Calculated properties

## ZrO2(-111) (monoclinic, clean surface), C atom (bonded to H and 2 C) of intact adsorbed hexafluoroacetylacetone (enol), θ = 0.75 nm⁻²
PBEsol ΔSCF on r2SCAN+rVV10 geometries results
remark: not checked against measurements; at best metastable, as a reacted form is lower
core-level C 1s binding-energy shift (relative to C bonded to H and 2 C in gaseous Hhfac): -2.28 eV

## clean Ru(0001) surface, C atom (in C6H7; bonded to H and 2 C, and to Ru of the surface; one of 4 alike) of reacted Pt(MeCp)Me3 (split into C2H6Pt (on Ru), C6H7 (on Ru) and CH3 (on Ru)), θ = 0.99 nm⁻²
PBEsol ΔSCF on r2SCAN+rVV10 geometries results
remark: not checked against measurements; other products may be lower
core-level C 1s binding-energy shift (relative to C bonded to H, 2 C and Pt in gaseous Pt(MeCp)Me3, 1.41, 1.43 and 2.33 Å from its heavy neighbours, after adding the adsorbate-free surface's work function): -1.01 eV